Computed values

[LAK on r2SCAN geometries] low-density a-InGaZnO4 model with ρ = 5.53 g·cm⁻³, In atom (bonded to 6 O at 2.08 to 2.39 Å), defect-free, quenched sample 6 (remark: such values missed their lab check, which had only other elements; a learned potential made the glass): ¹¹⁵In nuclear quadrupole coupling constant (C_Q) = 213 MHz
[PBEsol + Boltzmann transport with a constant relaxation time] Ca1 Ge2 Li1 in No. 62, r2SCAN structure, axes b < a < c (remark: the same calculation in r2SCAN missed its lab check on Hall coefficients for a constant mean free path; so anisotropic that a polycrystal's value can lie far from the mean): low-field Hall coefficient R0 for H ∥ a at T = 295 K = 5.10 ×10⁻¹⁰ m³/C, ordinary low-field Hall coefficient RH for B ∥ b at 295 K (negative for electrons) = 13.4 ×10⁻¹⁰ m³/C, ordinary weak-field Hall coefficient at 295 K with the field along the c axis (negative for electron-like carriers) = 5.39 ×10⁻¹⁰ m³/C, ordinary ⟨RH⟩ (295 K, B → 0, orientation average) = 7.95 ×10⁻¹⁰ m³/C
[r2SCAN+rVV10] fluorinated α-Al2O3(0001), θ(F) = 10.2 nm⁻², reaction Al(NH3)* + 3 F* → Al vacancy + AlF3(NH3)(g) at a top Al atom (originally bonded to 3 F and 3 O), in a rebuilt form of the surface, 1.37 nm² cell (remark: not checked against measurements; a state may be metastable; the starting site has a lower form; the surface has many rebuilt forms, and lower ones may exist): desorption energy (E_des) of the etch product = 5.14 eV
[r2SCAN] Al2 Pt1 in No. 225, complex of one Al atom on an Pt site and one Pt vacancy (remark: not checked against measurements): binding energy Eb (Pt vacancy and Al on Pt's site, energy released on pairing) = -0.07 eV
[harmonic transition-state theory on rev-vdW-DF2] surface reaction CCH2CHC_ads → CCHCHC_ads + H_ads on single-crystal Ir(111) (remark: this method missed its lab check on barriers): log10 of the forward rate constant in s⁻¹ at 200 °C = 5.8, log10 of the forward rate constant in s⁻¹ at 300 °C = 7.1, log10 of the forward rate constant in s⁻¹ at 400 °C = 8.0, log10 of the reverse rate constant in s⁻¹ at 300 °C, per site at unit coverages = 4.7
[r2SCAN+rVV10] bare (10-10) β-Si3N4, surface Si atom (bonded to 4 N; 0.7 Å below the surface's top heavy atom; one of 12 alike): Si-N bond length (min) = 1.62 angstrom, longest Si-N bond distance = 1.78 angstrom
[HSE06] Hf1 O4 Si1 in No. 141, O vacancy adjacent to H in an interstitial position, charge -2, spin 1/2, about C1 symmetry, nucleus: Hf with 1 H at 1.86 Å and 6 O at 2.20 to 2.64 Å, with the most spin (remark: hardly checked against measurements for such a metal; the orbital term is left out, and may be large; the isotropic part lacks core polarization): ¹⁷⁷Hf principal hyperfine coupling constant (smallest in magnitude) = -24.7 MHz, intermediate-magnitude principal value of the ¹⁷⁷Hf hyperfine tensor = -39.7 MHz, principal component of A(¹⁷⁷Hf) with the largest absolute value = -60.0 MHz
[ωB97M-V//r2SCAN+rVV10] N2 adsorbed on bare bixbyite Y2O3(111), coverage 0.52 per nm², intact: adsorption energy, negative when adsorption is favourable = -0.28 eV
[r2SCAN] amorphous In-Ga oxide (In:Ga = 3:1), In atom (bonded to 5 O; 3.50 Å from the defect) at interstitial H (charge -1; as H on metal; nearest metals In at 1.7 Å, Ga at 2.3 Å, In at 3.0 Å, Ga at 3.2 Å and Ga at 3.2 Å) (remark: not checked against measurements; a learned potential made the glass; the structure isn't a minimum in HSE06; usually not the lowest form at this charge; includes a lasting rearrangement of the glass; without the cell's charged background, about 0.2 eV higher per unit of positive charge; with the core hole its sign may differ): initial-state indium 1s core-electron binding energy minus its mean value in the film without defects = 0.01 eV, In 1s binding energy shift in the initial-state approximation, relative to the same atom without the defect = 0.27 eV
[one-shot HSE06 on r2SCAN+rVV10 orbitals and geometries] unsupported 6-cation-layer (010) slab cleaved from ferroelectric o-Hf0.5Zr0.5O2 (Pca21), polar axis c, Hf and Zr in alternate planes, with 1 × (O added as a peroxide) on each face per 27 Å² cell (remark: not checked against measurements; the k-mesh can miss a band edge): electron affinity (EA) from the bulk conduction band minimum, higher-vacuum-level face = 2.73 eV, EA (bulk band edge, lower-vacuum-level surface) = 2.62 eV
[PBEsol] single Cu adatom on Cu(111) with a 3:1 Cu:Zr mixed surface layer (remark: the same calculation in r2SCAN+rVV10 missed its lab check on metal adatoms; the added element's arrangement is assumed): Eb of the adatom relative to the free atom (negative = bound) = -3.561 eV
[PBE0-D3(BJ)//ωB97X-D3(BJ)] capture of a free electron by vapor-phase Ge(SiH3)3 with dissociation to Ge(SiH3)2⁻ + SiH3 (remark: not checked against measurements): minimum energy thermochemically required for the reaction at 0 K = 0.37 eV
[rev-vdW-DF2] the reaction CH2CHCH2* → CH2CH* + CH2* on Si-terminated PtSi(011) (axes b < a < c) (remark: not checked against measurements): energy of reaction with all species adsorbed separately = 0.85 eV
[PBEsol] layered hexagonal GaN alloyed with Y (8.33% of the cation sublattice), flat layers imposed, clamped to the wurtzite phase's (0001) plane at -2% biaxial strain, one quasi-random Ga44Y4N48 cell (remark: not checked against measurements): a = 3.171 angstrom, unit-cell dimension along the c axis = 5.617 angstrom
[r2SCAN + Boltzmann transport with a constant mean free path] Chevrel LiMo6Se8, r2SCAN structure (remark: this method missed its lab check; the mean Hall coefficient's sign depends on the scattering that is assumed; the bands' parts of the mean Hall coefficient nearly cancel, so unequal scattering could change even its sign): low-field Hall coefficient R0 for H ∥ a at T = 295 K = 2.50 ×10⁻¹⁰ m³/C, ordinary weak-field Hall coefficient at 295 K with the field along the c axis (negative for electron-like carriers) = -3.11 ×10⁻¹⁰ m³/C, ordinary ⟨RH⟩ (295 K, B → 0, orientation average) = 0.630 ×10⁻¹⁰ m³/C
[r2SCAN] layered hexagonal ZnO alloyed with Sr (25% of the cation sublattice), flat layers imposed, stress-free, one quasi-random Zn36Sr12O48 cell (remark: not checked against measurements): a = 3.579 angstrom, unit-cell dimension along the c axis = 4.816 angstrom